DFT results

Crystal  Symmetry  Case  Theory  Result  expt.
Bi7IrAs8S24  P1  -  r²SCAN+rVV10  mass per unit volume 5.35 g cm⁻³; energy relative to competing phases 76 meV per atom; E_coh 3.35 eV/atom  -
TaWTe4  Pmn21  -  r²SCAN+rVV10  mass per unit volume 9.25 g cm⁻³; energy relative to competing phases 9 meV per atom; E_coh 4.68 eV/atom; DOS at EF 0.38 per eV per atom  -
orthorhombic magnesium orthovanadate  Cmce  -  r²SCAN+rVV10  mass per unit volume 3.55 g cm⁻³; energy relative to competing phases -30 meV per atom; E_coh 5.81 eV/atom  density = 3.473 g/cm³ (orthorhombic, calculated from X-ray cell)
triclinic CoHg8As7P8  P1  -  r2SCAN  mass per unit volume 6.94 g cm⁻³; energy relative to competing phases 172 meV per atom; E_coh 2.23 eV/atom  -
orthorhombic LaCu  Pnma  -  r²SCAN+rVV10  mass per unit volume 6.98 g cm⁻³; energy relative to competing phases -7 meV per atom; E_coh 4.33 eV/atom; DOS at EF 0.61 per eV per atom  -
Mg3Ir3Si8  F-43m  -  r2SCAN  mass per unit volume 6.39 g cm⁻³; energy relative to competing phases 3 meV per atom; E_coh 5.04 eV/atom; DOS at EF 0.41 per eV per atom  -
rhombohedral Pb2SbI  R-3m  -  r²SCAN+rVV10  mass per unit volume 7.74 g cm⁻³; energy relative to competing phases -24 meV per atom; E_coh 2.94 eV/atom  -
Gd2VO4(AsO4)  I-4m2  -  r2SCAN  mass per unit volume 5.76 g cm⁻³; energy relative to competing phases -1 meV per atom; E_coh 6.10 eV/atom  -
ScTe  Fm-3m  no spin  r2SCAN  mass per unit volume 5.62 g cm⁻³; E_coh 4.41 eV/atom; DOS at EF 0.749 per eV per atom  ScTe (hexagonal, P63/mmc): density = 5.65 g/cm³ (298 K)
tetragonal Hf5OsSb2  I4/mcm  -  r2SCAN  mass per unit volume 12.99 g cm⁻³; energy relative to competing phases 27 meV per atom; E_coh 6.19 eV/atom; DOS at EF 0.66 per eV per atom  -
Ni4ZnGa3  R3  -  r2SCAN  mass per unit volume 8.69 g cm⁻³; energy relative to competing phases 48 meV per atom; E_coh 3.90 eV/atom; DOS at EF 0.58 per eV per atom  -
BaSrPrNbO6  P-1  -  HSE06  mass per unit volume 5.98 g cm⁻³; energy relative to competing phases 36 meV per atom  -
Cs2AsTe3  P21/c  -  r²SCAN+rVV10  mass per unit volume 4.76 g cm⁻³; energy relative to competing phases 6 meV per atom; E_coh 2.79 eV/atom  -
tetragonal TlLaTe4  P4/nbm  -  r2SCAN  mass per unit volume 6.59 g cm⁻³; energy relative to competing phases 5 meV per atom; E_coh 3.43 eV/atom  -
orthorhombic DyWB4  Pbam  -  r²SCAN+rVV10  mass per unit volume 10.27 g cm⁻³; energy relative to competing phases -48 meV per atom  -
orthorhombic Nb3Ni3Ga2  Cmcm  -  r2SCAN  mass per unit volume 8.53 g cm⁻³; energy relative to competing phases 133 meV per atom; E_coh 5.13 eV/atom; DOS at EF 0.80 per eV per atom  -
cubic Zr4Os2N  Fd-3m  -  r2SCAN  mass per unit volume 10.61 g cm⁻³; energy relative to competing phases 32 meV per atom; E_coh 7.17 eV/atom; DOS at EF 0.33 per eV per atom  -
tetragonal KAg2SbS4  I-42m  -  r2SCAN  mass per unit volume 4.13 g cm⁻³; energy relative to competing phases -1 meV per atom; E_coh 3.11 eV/atom  -
AgGaTe2  P-4m2  -  r²SCAN+rVV10  mass per unit volume 5.95 g cm⁻³; energy relative to competing phases 32 meV per atom; E_coh 3.07 eV/atom  AgGaTe2 (I-42d): cohesive energy = 2.81 eV per atom (mass spectrometry); AgGaTe2 (chalcopyrite, I-42d): density = 6.05 g/cm³ (X-ray)
orthorhombic TiFe14Ga  Cmmm  -  r2SCAN  mass per unit volume 7.76 g cm⁻³; energy relative to competing phases 11 meV per atom; E_coh 4.62 eV/atom; DOS at EF 0.55 per eV per atom  -
monoclinic Ca8Pd8Zn8H  Cm  NSP calculation  r2SCAN  mass per unit volume 5.85 g cm⁻³; E_coh 3.16 eV/atom; DOS at EF 0.37 per eV per atom  -
Ca2Ta2O7  Fd-3m  -  r2SCAN  mass per unit volume 6.48 g cm⁻³; energy relative to competing phases 14 meV per atom; E_coh 6.92 eV/atom  -
orthorhombic SrMg2Au  Cmcm  -  r2SCAN  mass per unit volume 5.28 g cm⁻³; energy relative to competing phases -10 meV per atom; E_coh 2.66 eV/atom; DOS at EF 0.51 per eV per atom  -
orthorhombic Ti5MnCo6  Cmmm  -  r2SCAN  mass per unit volume 6.85 g cm⁻³; energy relative to competing phases 3 meV per atom; E_coh 4.99 eV/atom; DOS at EF 0.46 per eV per atom  -